Calculations on Co1 Si2 Zr2 (C2/m, #12) (+1.6% [010] uniaxial strain) with HISS yield a volume of 15.7 Å³/atom. Calculations on Ag1 Ba1 Pd2 Sr1 (C2, #5) with r2SCAN+rVV10 yield a volume of 25.1 Å³/atom.